formula & system & method & remark & log10 of the ratio of the uptake rate on Ru(0001) to that on HfO$_{2}$ at 150 °C & log10 of the ratio of the uptake rate on Ru(0001) to that on HfO$_{2}$ at 250 °C & log10 of the ratio of the uptake rate on Ru(0001) to that on HfO$_{2}$ at 350 °C \\
\hline
clean Ru(0001) compared with amorphous HfO$_{2}$ with an OH density of 6.7 nm⁻² & initial uptake of (cyclopentadienyl)tris(dimethylamido)hafnium after the inhibitor butanal (100 Pa; a full layer wherever it stays), precursor at 10 Pa & transition-state theory on r2SCAN+rVV10 (no better than guessing on published processes) & this method missed its lab check on sticking probabilities; first steps on ideal surfaces, not a film's selectivity; one patch of a glass that a learned potential made; this approach missed its lab check on selectivity; uptake on HfO2 is rough; uptake on Ru(0001) may be too high & -14.3 & -13.6 & -13.1 \\